First-principles data

Compound, Symmetry, Theory, Magnetization M [μ_B/atom]
MnSb4Se7, "C2/m, No. 12", r2SCAN+rVV10, 0.00
CaCd2Pd, "Cmcm, No. 63", r2SCAN, 0.00
Cr3Cs2O12Sn, "R32, No. 155", r2SCAN, 0.00
Re2Ni3Ir4, P4/mmm, r2SCAN, 0.11
B4Mn3W, "Cm, No. 8", r2SCAN, 0.90
AlN2Sc, "I41/amd, No. 141", HSEsol, 0.00
LaTaO4, Cmc21, r2SCAN+rVV10, 0.00
CILa, "C2/m, No. 12", HSE06+D3, 0.00